Crystal, Case, Theory, Remark, Intrinsic domain-wall motion barrier (no defect) for the same wall area [eV]
Gd dopant on the Hf site at the 180° (110) domain wall in orthorhombic Pca2_1 HfO2, "tetragonal-reversed, polar-in-register wall, charge -1, position (0, 0, 0) of the non-polar parent unit cell, one defect every 73 Å² of wall, wall advancing by O crossing the cation plane", HSE06 on r2SCAN+rVV10 geometries, not checked against measurements; depends on the cell's width, 0.308
La dopant on the Hf site at the 180° (010) domain wall in orthorhombic Pca2_1 HfO2, "with the tetragonal pattern reversed and the polar layers in register, which is locally Pbca, at -2% biaxial strain across the polar axis, charge -1, defect at (0, 0, 0) of the non-polar parent's cell, one defect per 52 Å² of wall, wall moving with oxygen crossing the cation plane", PBEsol on r2SCAN+rVV10 geometries, not checked against measurements, 0.724
Y dopant on the Hf site at the 180° (010) domain wall in orthorhombic Pca2_1 Hf0.5Zr0.5O2, "tetragonal pattern preserved, polar layers aligned, layered cation order alternating along c, ε = -1% biaxial ⊥ polar axis, q = -1, site (0, 0, 0) in the non-polar parent cell, 53 Å² of wall per defect, O kept within its cation tetrahedron during wall motion", r2SCAN+rVV10, not checked against measurements, 0.097
Pb in place of Ba at the 180° domain wall on (100) in tetragonal BaTiO3, "with a and b clamped to SrTiO3, charge 0, defect at (0, 0, 0) of the non-polar parent's cell, one defect per 65 Å² of wall, wall moving held flat", r2SCAN+rVV10, not checked against measurements, 0.321
O on an interstitial site at the 180° domain boundary on (100) in polar orthorhombic HfO2 (Pca2₁), "tetragonal-reversed, polar-in-register wall, charge -2, position (0, 0, 0.5) of the non-polar parent unit cell, one defect every 51 Å² of wall, wall advancing by O crossing the cation plane", LDA on r2SCAN+rVV10 geometries, not checked against measurements, 0.124
Y dopant on the Hf site at the 180° (010) domain wall in orthorhombic Pca2_1 HfO2, "with the tetragonal pattern reversed and the polar layers in register, which is locally Pbca, at -2% biaxial strain across the polar axis, charge -1, defect at (0, 0, 0) of the non-polar parent's cell, one defect per 52 Å² of wall, wall moving with oxygen crossing the cation plane", HSE06 on r2SCAN+rVV10 geometries, not checked against measurements, 0.831